Simulation summary

Crystal & Case & Method & Remark & ΔE‡ (from the adsorbed state) [eV] & Apparent activation energy (TS relative to the separated reactants) [eV] & Barrier for the back reaction of the adsorbed products [eV] & Effective energy barrier including the desorption step (largest climb from any state to any later state) [eV] \\
\hline
low-quartz SiO$_2$(0001) with 9.7 geminal silanols per nm² & reaction O-H* + InMe3 → O-InMe2* + CH4 (first ligand exchange), 1.44 nm² cell & ωB97M-V//r2SCAN+rVV10 & r2SCAN+rVV10 missed its lab check on barriers & 0.68 & -0.06 & 2.08 & 0.68 \\